Computed values

Ti2MnFe3Si2 (space group R3m) was studied in DFT (r2SCAN), where its maximum local magnetic moment equals 0.84 μB, its saturation magnetisation μ_0M_s equals 0.13 T, its absolute value of the spin polarization at EF equals 97 % and its FM stabilisation energy against the most favourable competing order equals 5 meV per magnetic atom.